Computed values

Crystal & Symmetry & Method & Remark & Formation energy [eV/atom] \\
\hline
rhombohedral Cu6TeSe6 & R-3m, no. 166 & HSE06 hybrid DFT & - & -0.06 \\
tetragonal AlAuNi2 & P4/mmm, no. 123 & RPA@r²SCAN & - & -0.36 \\
cubic Ni4Lu3YSb4 & P-43m, no. 215 & PET-OMat-S (machine-learned potential) & - & -0.88 \\
hexagonal InZnZr4N2 & P-6m2, no. 187 & r2SCAN meta-GGA & - & -1.16 \\
rhombohedral Ge4SSe3 & R-3m, no. 166 & rev-vdW-DF2 & doubtful: it includes the strain energy of another functional's geometry & -0.26 \\
tetragonal Ni2NbMg & P4/mmm, no. 123 & r2SCAN meta-GGA & - & -0.13 \\
tetragonal SnInCu2Ag2 & I4mm, no. 107 & r2SCAN meta-GGA & - & 0.08 \\
Ba4PTe2I & I4/mmm & TPSS & doubtful: it includes the strain energy of another functional's geometry & -1.70 \\
orthorhombic HgCdTe2 & Pmn2_1, no. 31 & DFT (PBEsol) & - & -0.21 \\
AgTl4AlSe8 & P-42m & optPBE-vdW & - & -0.28 \\
orthorhombic AgLuFr2I3Br3 & Fmm2, no. 42 & r²SCAN+SOC & - & -1.70 \\
tetragonal MoHf3N4 & I4/mmm, no. 139 & HSE06 hybrid DFT & - & -1.37 \\